First-principles data

Task: estimate the DFT (LDA) result for Mn3GaVSe8 in R3m (+1% biaxial strain in the (0001) plane).
Answer: density of states within about 0.4 eV of the Fermi level 0.534 states/eV per atom, spin polarisation near the Fermi level -37.35 % and largest spin moment on one atom 1.970 μB

Q: What does SOGGA11 give for Bi2 Mn3 O2 Sr2 in I4/mmm (ISPIN = 1)?
A: The density of states within about 0.4 eV of the Fermi level is 1.133 states/eV per atom.